Computed values

compound, symmetry, functional, result
RbPaNb2O8, "P-3m1, #164", r2SCAN shifted to the HSE06 gap, onset of direct absorption at 1 per μm 5.64 eV; calculated onset above band gap 0.39 eV; onset of direct absorption at 10 per μm 5.72 eV; direct absorption at 589 nm 0.00 per μm; efficiency of an ideal solar cell 0.5 μm thick by direct absorption 0.0 %
RbAg2SbSe4, "I-42m, #121", DFT-HSE06, calculated band gap 0.73 eV
ScPdAuZn, "F-43m, #216", DFT-r2SCAN, plasma frequency 6.40 eV; rms Fermi velocity 7.62 ×10⁵ m/s; resistivity times mean free path 9.40 ×10⁻¹⁶ Ω m²
Zr2Ag2GeSiAs2, "P-4m2, #115", DFT-r2SCAN, energy of formation -0.56 eV/atom
TiMn2Pt3, "Cmmm, #65", DFT-r2SCAN, "electrons per atom (filled shells, Ti 3d) 2.8; band centre from the Fermi level (filled shells, Ti 3d) -2.42 eV; electrons per atom (filled shells, Mn 3d) 5.5; band centre from the Fermi level (filled shells, Mn 3d) -3.37 eV; electrons per atom (filled shells, Pt 5d) 9.0; band centre from the Fermi level (filled shells, Pt 5d) -3.99 eV"
Sc2Au3Al5, Cmc21, DFT-r2SCAN, energy of formation -0.67 eV/atom
Hf6ZrTi, Amm2, DFT-r2SCAN, mean Bader charge (Hf) -0.17 e; mean Bader charge (Zr) 0.45 e; mean Bader charge (Ti) 0.55 e
LaInAs, "P4/nmm, #129", r2SCAN+rVV10, absorption of a small sphere in water (400 to 700 nm) 16 μm²/μm³; absorption of a small sphere in water (700 to 1350 nm) 13 μm²/μm³
TaNb4Sn, "C2/m, #12", DFT-r2SCAN, unscreened plasma energy of free electrons 3.93 eV; least unscreened plasma energy over polarisations 2.99 eV; lowest plasmon 19.99 eV; sunlight absorbed by an opaque piece 39 %; daylight through a 10 nm film 19 %; width of hyperbolic range 0.00 eV
Mg3PdAl3Ge2, "P-62m, #189", DFT-r2SCAN, elastic constant (C11) 150 GPa; elastic constant (C12) 55.0 GPa; elastic constant (C13) 51.8 GPa; elastic constant (C33) 141 GPa; elastic constant (C44) 44.6 GPa
Sr2BiSnO6, "P2_1/c, #14", DFT-r2SCAN, absorption of a small sphere in water (400 to 700 nm) 6.8 μm²/μm³; absorption of a small sphere in water (700 to 1350 nm) 2.0 μm²/μm³
CaNi4Ge6, I-42m, DFT-r2SCAN, "electrons per atom (filled shells, Ni 3d) 8.9; band centre from the Fermi level (filled shells, Ni 3d) -2.70 eV; electrons per atom (filled shells, Ge 4s) 1.5; band centre from the Fermi level (filled shells, Ge 4s) -9.02 eV; electrons per atom (filled shells, Ge 4p) 2.9; band centre from the Fermi level (filled shells, Ge 4p) -3.97 eV"
C12H38B4N2O6, "P-1, #2", r2SCAN+rVV10, mean Bader charge (C) 0.51 e; mean Bader charge (H) -0.10 e; mean Bader charge (B) 1.96 e; mean Bader charge (O) -1.13 e; mean Bader charge (N) -1.71 e
Mg2CrI6, C2/m, r2SCAN+U+rVV10 shifted to the HSE06 gap, refractive index at long wavelengths 2.04; electronic permittivity 4.17; refractive index at 589 nm 2.12; birefringence at long wavelengths 0.090; birefringence at 589 nm 0.118; onset of direct absorption at 1 per μm 2.46 eV
ordered Ni3Ge0.25Si0.75, "P4/mmm, #123", DFT-r2SCAN, "electrons per atom (filled shells, Si 3p) 3.0; band centre from the Fermi level (filled shells, Si 3p) -5.13 eV"
Pd2HfIn, "P4/mmm, #123", DFT-r2SCAN, mean Bader basin volume (Pd) 20.2 Å³; mean Bader basin volume (Hf) 13.0 Å³; mean Bader basin volume (In) 18.9 Å³
Rh2TiSb, "I4/mmm, #139", DFT-r2SCAN, plasma frequency 2.95 eV; rms Fermi velocity 3.37 ×10⁵ m/s; resistivity times mean free path 21.9 ×10⁻¹⁶ Ω m²; lowest plasma frequency 2.71 eV; highest plasma frequency 3.37 eV; resistivity times mean free path along best axis 20.2 ×10⁻¹⁶ Ω m²
Rb2CuBr4, "P4/mmm, #123", DFT-HSE06, sizes of the largest moments within atomic spheres (Cu) 0.54 μB
TlBrF, Pm, r2SCAN+rVV10, mean Bader basin volume (Tl) 23.8 Å³; mean Bader basin volume (Br) 34.0 Å³; mean Bader basin volume (F) 15.4 Å³
Ni5SnS2, "I4/mmm, #139", r2SCAN+rVV10, "electrons per atom (filled shells, Ni 3d) 8.8; band centre from the Fermi level (filled shells, Ni 3d) -2.23 eV; electrons per atom (filled shells, Sn 5s) 1.4; band centre from the Fermi level (filled shells, Sn 5s) -9.04 eV; electrons per atom (filled shells, Sn 5p) 3.0; band centre from the Fermi level (filled shells, Sn 5p) -4.87 eV"
LaAg8Al4, "I4/mmm, #139", DFT-r2SCAN, states at the Fermi level per eV per atom of its element (La 5d) 1.06; states at the Fermi level per eV per atom of its element (La 4f) 0.071; states at the Fermi level per eV per atom of its element (Ag 4d) 0.053; states at the Fermi level per eV per atom of its element (Al 3p) 0.37
AgNiF3, "R-3c, #167", r2SCAN+U, electron density of states mass 0.47 m_e; effective density of conduction states at 300 K 8e+18 per cm³; distance to the next conduction band of its spin 2.11 eV; hole mass 9.4 m_e; hole density of states mass 27 m_e; effective density of valence states at 300 K 3.6e+21 per cm³
CsK2RhO4, "I-42m, #121", DFT-r2SCAN, volume 20.9 Å³/atom
Sr3Pd2Sb3, "Cmcm, #63", r2SCAN+rVV10, interband ε2 (3 eV) 12; interband ε2 (5 eV) 6.7